DFT results

formula & symmetry & system & theory & theoretical band gap E$_{g}$ [eV] & experimental value \\
\hline
4H-SiC & P6$_{3}$mc & +3% (0001) biaxial strain, out-of-plane dimension fixed & GW (G0W0 from PBEsol) & 2.85 & unstrained SiC (4H, P63mc): band gap 3.2 eV (indirect) \\